formula  space group  case  functional  remark  result
C1 N1 Nb1 W1  Cm, No. 8  -  r2SCAN+SOC  -  electronic density of states near the Fermi level (within about 0.2 eV) 0.113 states/eV per atom
(110) face-centered cubic Li surface  -  film thickness 7.6 Å  PBE  -  electronic density of states near the Fermi level (within about 0.2 eV) 0.482 states/eV per atom
N1 Ta1  P-62m, No. 189  -  PBE  -  electronic density of states near the Fermi level (within about 0.2 eV) 0.092 states/eV per atom
ordered PtGe₀.₅Si₀.₅  P2₁/m, No. 11  -  r²SCAN  -  electronic density of states near the Fermi level (within about 0.2 eV) 0.227 states/eV per atom
(111) Hf1 Ir3 surface  Pm-3m, No. 221  film thickness 6.8 Å  PBE  -  electronic density of states near the Fermi level (within about 0.2 eV) 1.110 states/eV per atom
(010) C1 Si1 Ti2 surface  Pmc2₁, No. 26  film thickness 9.4 Å  RPBE  -  electronic density of states near the Fermi level (within about 0.2 eV) 0.623 states/eV per atom
Ag2InSn  -  (010) film, about 10 Å thick (on the ordered crystal's own axes)  PBEsol  -  electronic density of states near the Fermi level (within about 0.2 eV) 0.388 states/eV per atom
(100) Mn1 Ta1 surface  Cmmm, No. 65  film thickness 11.1 Å  r²SCAN  -  electronic density of states near the Fermi level (within about 0.2 eV) 0.959 states/eV per atom; degree of spin polarisation around E_F 2.34 %; maximum atom-resolved spin moment 3.861 Bohr magnetons
(0001) hcp Cu surface  P6₃/mmc, No. 194  film thickness 16.6 Å  LDA  -  electronic density of states near the Fermi level (within about 0.2 eV) 0.313 states/eV per atom
(111) bcc K surface  -  film thickness 16.8 Å  PBE  -  electronic density of states near the Fermi level (within about 0.2 eV) 0.901 states/eV per atom
(010) C1 Si3 Sn2 surface  Imm2, No. 44  film thickness 11.8 Å  AM05  doubtful  electronic density of states near the Fermi level (within about 0.2 eV) 0.211 states/eV per atom
Pd4 Se1  P-42₁c, No. 114  -  PBEsol  -  electronic density of states near the Fermi level (within about 0.2 eV) 0.456 states/eV per atom